First-principles data

We ran SCAN on CsInMoS4 (#216) and found that its mean electron mass is 0.98 electron masses.
We ran GGA-PBE on Ga2AlP2As (#156) (remark: doubtful) and found that its static permittivity is 13.
When In3Al3N4P2 (#8) is calculated with LAK, the density of states within about 0.4 eV of the Fermi level is 0.049 states/eV per atom.
When K2Sb2Al2O7 (#164) (+2.4% shear strain between [1-100] and [0001]) is calculated with HSE06@PBE, the calculated band gap is 4.5 eV.
When WRu4Ir (Amm2) (-3.6% uniaxial strain along [100], other dimensions held) is calculated with GGA-PBEsol, the calculated band gap is 0.0 eV.
When MgSn3Zn2O6 (#99) is calculated with rev-vdW-DF2, the calculated band gap is 0.0 eV.
We ran rVV10 on Ge2Sb4SeTe7 (#8) (-1.6% uniaxial strain along [010]) (remark: doubtful: the gap is so narrow that the bands may be inverted) and found that its hole mass (harmonic mean over directions) is 0.113 m_e.
We ran r²SCAN on VHfTaS6 (#156) and found that its net moment is 0.1 μB per atom.
We ran EAM (force field) on Fe3Co3Pt2 (Pmmm) (+0.75% uniaxial strain along [100]) and found that its volume is 12 Å³ per atom.
We ran optB86b-vdW on Ga2NP (#187) and found that its calculated band gap is 0.0 eV.
When Y2Ga3N5 (I4/mmm) is calculated with GGA-PBE, the volume is 12 Å³ per atom.
We ran GGA-PBE on Ti8CN3 (#10) and found that its density of states within about 0.4 eV of the Fermi level is 0.546 states/eV per atom.
We ran GGA-PBEsol on a sheet of NiO8I2 and found that its ionization potential is 7.9 eV.
When LaCeBr6 (#174) (+1.5% uniaxial strain along [0001]) is calculated with GGA-PBE, the volume is 32 Å³ per atom.
We ran MS2 on In2GaP2Bi (#156) (-1.5% biaxial strain in the (0001) plane) and found that its density of states within about 0.2 eV of the Fermi level is 0.030 states/eV per atom.
We ran WC on TiGeSi (#15) and found that its calculated band gap is 0.0 eV.